DFT results

Mg4Ag2Au3 (C2/m); r2SCAN meta-GGA; cell volume per atom: 17.6 Å³/atom
Sr₅As₃ (P6₃/mcm); r2SCAN+rVV10; density: 4.39 g cm⁻³
Hf₂Pt₂In (P4/mbm); r2SCAN meta-GGA; interband ε_2 at 3 eV: 16; interband ε_2 at 5 eV: 10
Tl₂PbNp₃O₁₂ (C2/m); r2SCAN+U; cell volume per atom: 17.1 Å³/atom